Computed values

Within MACE-MPA-0 (machine-learned potential), gamma′-Ni3Al (space group Pm-3m) (+0.8% biaxial strain in the (001) plane) is found to have an E_strain of 0.630 meV atom⁻¹ and a mean in-plane stress σ_∥ (positive = tensile) of 1.095 GPa. Within GGA-PBEsol, Cu2GaBS4 (space group No. 82) (uniaxial [100] strain of +3%) is found to have an E_strain of 3.915 meV atom⁻¹ and a uniaxial stress σ (positive in tension) of 2.673 GPa. Fr2AsCl5 (space group No. 107) ((001) plane strained biaxially by -0.75%) was studied in GGA-PBEsol, where its E_strain equals 0.154 meV atom⁻¹ and its mean in-plane stress σ_∥ (positive = tensile) equals -0.106 GPa. Cd5ZnSSe5 (space group No. 146) ((0001) plane strained biaxially by +0.5%) was studied in r2SCAN+rVV10, where its E_strain equals 0.382 meV atom⁻¹ and its mean in-plane stress σ_∥ (positive = tensile) equals 0.455 GPa. Within PET-OMat-S+D3(BJ) (machine-learned potential), cubic double perovskite Sr2AlTaO6 ((110) plane strained biaxially by +1%) is found to have an E_strain of 2.689 meV atom⁻¹ and a mean in-plane stress σ_∥ (positive = tensile) of 3.531 GPa. Within r2SCAN+D3(BJ), HfZr4S3Se7 (space group No. 156) (uniaxially strained by +3% along [11-20], zero transverse strain) is found to have an E_strain of 8.357 meV atom⁻¹ and a uniaxial stress σ (positive in tension) of 3.520 GPa. InAlSb2 (space group No. 160) ((0001) plane strained biaxially by +0.75%) was studied in PET-OMAD-S (machine-learned potential), where its E_strain equals 1.061 meV atom⁻¹ and its mean in-plane stress σ_∥ (positive = tensile) equals 0.741 GPa. 3R β-CuCNS (uniaxially strained by +2% along [11-20], zero transverse strain) was studied in optPBE-vdW, where its E_strain equals 0.881 meV atom⁻¹ and its uniaxial stress σ (positive in tension) equals 0.966 GPa. Ba2ZrTiN4 (space group No. 99) ((001) biaxial strain, ε_∥ = +2.4%, ε_⊥ = 0) was studied in MACE-MPA-0 (machine-learned potential), where its E_strain equals 15.89 meV atom⁻¹ and its mean in-plane stress σ_∥ (positive = tensile) equals 5.708 GPa. Within DFT-LDA, chalcopyrite CuInSe2 (space group No. 122) ((110) plane strained biaxially by +2.4%) is found to have an E_strain of 9.267 meV atom⁻¹ and a mean in-plane stress σ_∥ (positive = tensile) of 2.607 GPa. Al2TaC3 (space group P-3m1) (+2% biaxial strain in the (10-10) plane, other dimensions held) was studied in MACE-MPA-0 (machine-learned potential), where its E_strain equals 12.03 meV atom⁻¹ and its mean in-plane stress σ_∥ (positive = tensile) equals 8.932 GPa. Within r2SCAN+D3(BJ)-ATM, Sn3GeO8 (space group No. 115) ((110) plane strained biaxially by -1%) is found to have an E_strain of 1.692 meV atom⁻¹ and a mean in-plane stress σ_∥ (positive = tensile) of -2.133 GPa. TiSi2-type RuAl2 ((100) plane strained biaxially by -1%) was studied in r2SCAN meta-GGA, where its E_strain equals 3.655 meV atom⁻¹ and its mean in-plane stress σ_∥ (positive = tensile) equals -4.342 GPa. Within BEEF-vdW, Pb2SnSSe2 (space group No. 164) ((10-10) plane strained biaxially by -1%) is found to have an E_strain of 1.532 meV atom⁻¹ and a mean in-plane stress σ_∥ (positive = tensile) of -0.823 GPa. Within PBEsol+U, MgZnSe2 (space group No. 160) ((0001) plane strained biaxially by -1.2%) is found to have an E_strain of 2.363 meV atom⁻¹ and a mean in-plane stress σ_∥ (positive = tensile) of -1.268 GPa. InGa2Al3Sb6 (space group No. 156) ((11-20) plane strained biaxially by -2%) was studied in PET-MAD-S 1.6+D3(BJ) (machine-learned potential), where its E_strain equals 7.713 meV atom⁻¹ and its mean in-plane stress σ_∥ (positive = tensile) equals -2.126 GPa.